Calculations on the reaction (O)2Si(SiCl3)Cl* + H2O → (O)2Si(SiCl3)(OH)* + HCl (co-reactant's ligand exchange; following O-H* + Si2Cl6 → O-Si(SiCl3)Cl2* + HCl and then O-H* + O-Si(SiCl3)Cl2* → (O)2Si(SiCl3)Cl* + HCl; the grafted Si is bonded to two O of the surface; SiCl3 = trichlorosilyl) on non-crystalline SiO2 bearing 4.1 surface OH groups per nm² (in-plane supercell area of 1.45 nm²) with r2SCAN+rVV10 (remark: one patch of a glass that a learned potential made) yield a ZPE correction to the activation energy relative to the adsorbed state of -0.03 eV, a ΔZPE‡ relative to the separated reactants of 0.07 eV, a ZPE(adsorbed pre-reaction complex) − ZPE(separated reactants) of 0.09 eV and a reaction zero-point energy change ΔZPE (infinitely separated reactants to infinitely separated products) of -0.04 eV.
Calculations on the reaction SiH3CH3(g) → SiH3* + CH3* (dissociative adsorption) at the two atoms of the upper terrace's last dimer (bare Si and bare Si) on stepped silicon (001)-(2×1) surface, rebonded SB edge structure, all other surface sites capped by H (A = 4.73 nm² per surface cell) with r2SCAN+rVV10 (remark: a bare dimer is flat rather than buckled in some state) yield a ZPE correction to the activation barrier, relative to the adsorbed state of -0.06 eV, a zero-point correction to E_TS, with the separated reactants as the zero of energy of -0.04 eV, a ZPE shift of the initial-state adsorption energy (before reaction) of 0.02 eV and a zero-point energy correction to the reaction energy from the separated reactants to the product of 0.03 eV.
Calculations on the etch step (*N)2(*NH)Si(NH2) + HF(g) + HF(g) → (*N)2SiF(NH2)···*NH2 + HF(g) (HF adding across the Si-N back bond (to *NH), with a second HF as the proton's relay) on a-Si3N4 (NH2 areal density = 4.3 nm⁻², NH areal density = 4.3 nm⁻²) (reacting Si with initial Si–N 1.71, 1.71, 1.81, 1.85 Å, 1.16 nm² supercell) with r2SCAN+rVV10 (remark: a proton is already shared or passed in the adsorbed state; one patch of a glass that a learned potential made; one site of one small amorphous model; other bonds change too; the saddle covers only a later part of the step; the surface is metastable, as it has a lower form) yield a zero-point energy correction to the barrier relative to the adsorbed reactant of 0.04 eV.